Calculated properties

optB88-vdW//rev-vdW-DF2 gives SiI3N(C(CH3)(NCH3))(CH3) adsorbed on Ru/Si-terminated CsCl-type RuSi(110) (remark: the same calculation in rev-vdW-DF2 missed its lab check on binding energies; a lower, chelated state may have been missed) an adsorption free energy in the harmonic approximation at 200 °C and 10 Pa of 0.42 eV, an adsorption free energy in the harmonic approximation at 300 °C and 10 Pa of 0.76 eV and an adsorption free energy in the harmonic approximation at 400 °C and 10 Pa of 1.09 eV.
r2SCAN+rVV10//rev-vdW-DF2 predicts that a (111) slab of platinum silicide (PtSi) (No. 62) (outer planes as cut: Si/Pt/Si/Si at depths of 0.0/0.3/0.4/0.5 Å, axes: 5.7 × 3.6 × 6.0 Å) (remark: not checked against measurements) has a surface energy σ (at mid-range chemical potentials) of 1.64 J m⁻².